Computed values

crystal & symmetry & method & remark & enthalpy of mixing ΔH$_{mix}$ from the P4/mbm end members RbAuS$_2$ and RbAuSe$_2$ [meV atom⁻¹] \\
\hline
orthorhombic Rb$_2$Au$_2$SeS$_3$ & #38 & r2SCAN+rVV10 & doubtful: it includes the strain energy of another functional's geometry & 4.075 \\